DFT-PBEsol run on BaRhSbO6 [P-31c] finished: calculated band gap Eg = 0.0 eV
WC run on molybdenum(IV) oxide [Pa-3] finished: calculated band gap Eg = 0.0 eV